{"formula": "amorphous InGaZnO₄ cooled from the melt at 3 K/ps", "case": "O atom (bonded to 1 In, 1 Ga and 2 Zn; to 1 In, 1 Ga and 1 Zn without the defect; 2.92 Å from the defect) at an O vacancy holding one H (charge +1; as H on metal; the missing O was bonded to 1 In, 1 Ga and 2 Zn; nearest metals Zn at 1.7 Å, Zn at 1.8 Å, Ga at 2.1 Å, In at 3.0 Å and Zn at 3.2 Å)", "xc": "LAK on r²SCAN geometries", "remark": "such values missed their lab check; a learned potential made the glass; includes a lasting rearrangement of the glass", "nuclear quadrupole coupling constant C_Q of ¹⁷O [MHz]": -2.12}